Crystal & Case & Method & Remark & Solution energy (taking up bixbyite Sc2O3 and giving off monoclinic HfO2) [eV per Sc] \\
\hline
a free-standing (001) film of 6 cation layers cut from polar orthorhombic (Pca21) HfO2 & polar axis c, 1×2 cell, with 2 × (OH⁻ added on the positive face and H⁺ added on the negative face), doped with 2 Sc for Hf and 1 O vacancy per 52 Å² cell, dopants in the outermost cation layer at the polarization's positive face & LDA on r2SCAN+rVV10 geometries & not checked against measurements & 0.094 \\